First-principles data

[r2SCAN+rVV10] regular-density glassy SiO2 (structure created by bond switching), reaction Si-O + HCl → Si-Cl + H-O of one molecule with one Si-O bond, attack at the Si of one SiO4 unit, 1.62 Å bond taken as typical, leaving O shared by 2 Si with a bridging angle of 127° (remark: the glass is a bond-switching model; the highest of 2 saddles; rough, as the saddle's unstable mode wasn't resolved): zero-point correction to the transition-state energy (relative to the free gas and the empty glass) = 0.13 eV